compound, symmetry, functional, result
Eu2Mg(BO3)2, #12, r²SCAN, "electrons per atom (filled shells, O 2p) 5.0; band centre from the valence band top (filled shells, O 2p) -6.85 eV"
Ho5Co2Bi, #140, r²SCAN, "electrons per atom (filled shells, Bi 6p) 3.8; band centre from the Fermi level (filled shells, Bi 6p) -3.00 eV"
PtGa, P213, r²SCAN, "electrons per atom (filled shells, Pt 5d) 9.0; band centre from the Fermi level (filled shells, Pt 5d) -3.74 eV; electrons per atom (filled shells, Ga 4s) 1.1; band centre from the Fermi level (filled shells, Ga 4s) -7.47 eV; electrons per atom (filled shells, Ga 4p) 2.2; band centre from the Fermi level (filled shells, Ga 4p) -4.70 eV"
Ba2SrAg6, #191, r²SCAN, "electrons per atom (filled shells, Ba 5p) 6.0; band centre from the Fermi level (filled shells, Ba 5p) -14.16 eV; electrons per atom (filled shells, Ag 4d) 9.9; band centre from the Fermi level (filled shells, Ag 4d) -4.93 eV"
Ca2AgZnF8, #2, r²SCAN, "electrons per atom (filled shells, Ag 4d) 9.3; band centre from the valence band top (filled shells, Ag 4d) -2.24 eV; electrons per atom (filled shells, Zn 3d) 9.9; band centre from the valence band top (filled shells, Zn 3d) -3.79 eV; electrons per atom (filled shells, F 2p) 5.8; band centre from the valence band top (filled shells, F 2p) -2.87 eV"
RaUSi2O8, Cmcm, r²SCAN, "electrons per atom (filled shells, U 6d) 1.7; band centre from the valence band top (filled shells, U 6d) -3.09 eV; electrons per atom (filled shells, U 5f) 2.6; band centre from the valence band top (filled shells, U 5f) -1.48 eV; electrons per atom (filled shells, Si 3p) 0.9; band centre from the valence band top (filled shells, Si 3p) -4.34 eV"
SmIrSb, #62, r²SCAN, "electrons per atom (filled shells, Sm 5d) 2.2; band centre from the Fermi level (filled shells, Sm 5d) -2.63 eV; electrons per atom (filled shells, Ir 5d) 8.2; band centre from the Fermi level (filled shells, Ir 5d) -2.57 eV; electrons per atom (filled shells, Sb 5s) 1.5; band centre from the Fermi level (filled shells, Sb 5s) -10.36 eV"
ZrRhCuAl, #216, r²SCAN, "electrons per atom (filled shells, Zr 4d) 3.1; band centre from the Fermi level (filled shells, Zr 4d) -2.74 eV; electrons per atom (filled shells, Rh 4d) 8.4; band centre from the Fermi level (filled shells, Rh 4d) -2.89 eV; electrons per atom (filled shells, Cu 3d) 9.7; band centre from the Fermi level (filled shells, Cu 3d) -3.47 eV"
RhInSn3, C2/m, r²SCAN, "electrons per atom (filled shells, Sn 5s) 1.5; band centre from the Fermi level (filled shells, Sn 5s) -6.93 eV; electrons per atom (filled shells, Sn 5p) 2.4; band centre from the Fermi level (filled shells, Sn 5p) -3.18 eV"
Hf5Mn4Co, #123, r²SCAN, "electrons per atom (filled shells, Hf 5d) 3.2; band centre from the Fermi level (filled shells, Hf 5d) -2.11 eV; electrons per atom (filled shells, Mn 3d) 5.8; band centre from the Fermi level (filled shells, Mn 3d) -1.88 eV; electrons per atom (filled shells, Co 3d) 7.8; band centre from the Fermi level (filled shells, Co 3d) -2.20 eV"
Nd4Si2O7Se3, #141, r²SCAN, "electrons per atom (filled shells, Nd 5d) 1.4; band centre from the valence band top (filled shells, Nd 5d) -3.61 eV; electrons per atom (filled shells, Si 3p) 0.9; band centre from the valence band top (filled shells, Si 3p) -6.21 eV; electrons per atom (filled shells, O 2p) 5.0; band centre from the valence band top (filled shells, O 2p) -4.61 eV"
2H-CuScO2, P63/mmc, r²SCAN, "electrons per atom (filled shells, Cu 3d) 9.6; band centre from the valence band top (filled shells, Cu 3d) -1.24 eV; electrons per atom (filled shells, Sc 3d) 1.2; band centre from the valence band top (filled shells, Sc 3d) -4.32 eV; electrons per atom (filled shells, O 2p) 5.1; band centre from the valence band top (filled shells, O 2p) -4.20 eV"
Ag3PdSc3O8, #12, r²SCAN, "electrons per atom (filled shells, Ag 4d) 9.7; band centre from the valence band top (filled shells, Ag 4d) -2.67 eV; electrons per atom (filled shells, Pd 4d) 7.9; band centre from the valence band top (filled shells, Pd 4d) -3.81 eV; electrons per atom (filled shells, Sc 3d) 1.2; band centre from the valence band top (filled shells, Sc 3d) -3.26 eV"
MgHfZr2N, #123, r²SCAN, "electrons per atom (filled shells, Hf 5d) 3.0; band centre from the Fermi level (filled shells, Hf 5d) -2.06 eV; electrons per atom (filled shells, Zr 4d) 3.1; band centre from the Fermi level (filled shells, Zr 4d) -1.90 eV; electrons per atom (filled shells, N 2p) 4.1; band centre from the Fermi level (filled shells, N 2p) -5.12 eV"
C17H26N2O9, #1, r2SCAN+rVV10, "electrons per atom (filled shells, N 2p) 3.8; band centre from the valence band top (filled shells, N 2p) -4.62 eV"
Ba2AgAl4Si3, P-4m2, r²SCAN, "electrons per atom (filled shells, Ba 5p) 5.9; band centre from the Fermi level (filled shells, Ba 5p) -13.85 eV; electrons per atom (filled shells, Ag 4d) 9.8; band centre from the Fermi level (filled shells, Ag 4d) -5.59 eV; electrons per atom (filled shells, Al 3p) 2.2; band centre from the Fermi level (filled shells, Al 3p) -3.93 eV"
C20H15N3O2, #2, r2SCAN+rVV10, "electrons per atom (filled shells, C 2p) 2.7; band centre from the valence band top (filled shells, C 2p) -5.42 eV; electrons per atom (filled shells, H 1s) 0.7; band centre from the valence band top (filled shells, H 1s) -6.33 eV; electrons per atom (filled shells, O 2p) 4.5; band centre from the valence band top (filled shells, O 2p) -4.29 eV"
TiVGa2, P4/mmm, r²SCAN, "electrons per atom (filled shells, Ti 3d) 3.0; band centre from the Fermi level (filled shells, Ti 3d) -1.73 eV; electrons per atom (filled shells, V 3d) 3.9; band centre from the Fermi level (filled shells, V 3d) -1.67 eV; electrons per atom (filled shells, Ga 4s) 1.1; band centre from the Fermi level (filled shells, Ga 4s) -7.25 eV"
Rb3Eu(PO4)2, #164, r²SCAN, "electrons per atom (filled shells, P 3p) 1.1; band centre from the valence band top (filled shells, P 3p) -4.78 eV; electrons per atom (filled shells, O 2p) 5.0; band centre from the valence band top (filled shells, O 2p) -2.50 eV"
Fe4OF6, #2, r2SCAN+U, "electrons per atom (filled shells, Fe 3d) 6.1; band centre from the valence band top (filled shells, Fe 3d) -3.35 eV; electrons per atom (filled shells, O 2p) 5.3; band centre from the valence band top (filled shells, O 2p) -3.98 eV; electrons per atom (filled shells, F 2p) 5.7; band centre from the valence band top (filled shells, F 2p) -5.42 eV"
Y2FeIrO7, #74, r2SCAN+U, "electrons per atom (filled shells, Y 4d) 1.1; band centre from the Fermi level (filled shells, Y 4d) -4.08 eV; electrons per atom (filled shells, Fe 3d) 5.6; band centre from the Fermi level (filled shells, Fe 3d) -6.38 eV; electrons per atom (filled shells, Ir 5d) 6.3; band centre from the Fermi level (filled shells, Ir 5d) -4.34 eV"
La3Bi7, Cmmm, r2SCAN+rVV10, "electrons per atom (filled shells, La 5d) 2.1; electrons per atom (filled shells, La 4f) 0.2; band centre from the Fermi level (filled shells, La 4f) -1.21 eV; electrons per atom (filled shells, Bi 6s) 1.8; band centre from the Fermi level (filled shells, Bi 6s) -10.93 eV; electrons per atom (filled shells, Bi 6p) 3.2"
C17H19NO2, #9, r2SCAN+rVV10, "electrons per atom (filled shells, N 2p) 3.5; band centre from the valence band top (filled shells, N 2p) -4.35 eV"
C14H14IN3O2, #2, r2SCAN+rVV10, "electrons per atom (filled shells, N 2p) 3.0; band centre from the valence band top (filled shells, N 2p) -4.85 eV; electrons per atom (filled shells, I 5p) 4.8; band centre from the valence band top (filled shells, I 5p) -2.25 eV"
Hf3Ti3CoTe2, #189, r²SCAN, "electrons per atom (filled shells, Te 5s) 1.6; band centre from the Fermi level (filled shells, Te 5s) -13.36 eV; electrons per atom (filled shells, Te 5p) 4.3; band centre from the Fermi level (filled shells, Te 5p) -5.27 eV"
Y2Ni4As3P, #115, r²SCAN, "electrons per atom (filled shells, Y 4d) 2.2; band centre from the Fermi level (filled shells, Y 4d) -3.40 eV; electrons per atom (filled shells, Ni 3d) 8.9; band centre from the Fermi level (filled shells, Ni 3d) -2.40 eV; electrons per atom (filled shells, As 4s) 1.6; band centre from the Fermi level (filled shells, As 4s) -12.25 eV"
Mn2Rh5ZnB2, #127, r²SCAN, "electrons per atom (filled shells, B 2p) 2.4; band centre from the Fermi level (filled shells, B 2p) -4.76 eV"
Sc4PtZnGa2, R-3m, r²SCAN, "electrons per atom (filled shells, Ga 4s) 1.3; band centre from the Fermi level (filled shells, Ga 4s) -6.77 eV; electrons per atom (filled shells, Ga 4p) 2.8; band centre from the Fermi level (filled shells, Ga 4p) -2.52 eV"
zinc-blende ZnS, #216, r²SCAN, "electrons per atom (filled shells, Zn 3d) 10; band centre from the valence band top (filled shells, Zn 3d) -6.13 eV; electrons per atom (filled shells, S 3p) 5.2; band centre from the valence band top (filled shells, S 3p) -2.62 eV"
AgNbTeO6, #163, r²SCAN, "electrons per atom (filled shells, Te 5p) 1.2; band centre from the valence band top (filled shells, Te 5p) -6.77 eV; electrons per atom (filled shells, O 2p) 4.9; band centre from the valence band top (filled shells, O 2p) -3.82 eV"
Sb3AsS6, #11, r2SCAN+rVV10, "electrons per atom (filled shells, S 3p) 4.5; band centre from the valence band top (filled shells, S 3p) -3.15 eV"
Y2RuIrGa4, #38, r²SCAN, "electrons per atom (filled shells, Ga 4s) 1.1; band centre from the Fermi level (filled shells, Ga 4s) -6.79 eV; electrons per atom (filled shells, Ga 4p) 2.2; band centre from the Fermi level (filled shells, Ga 4p) -3.04 eV"